Simulation summary

* amorphous InGaZnO4 generated with a cooling rate of 3 K/ps, Zn atom (bonded to 4 O at 1.88 to 2.02 Å), melt-quench model no. 4, without defects: r²SCAN with semicore states (remark: such values missed their lab check; a learned potential made the glass) C_Q (e²qQ/h) of ⁶⁷Zn -20.4 MHz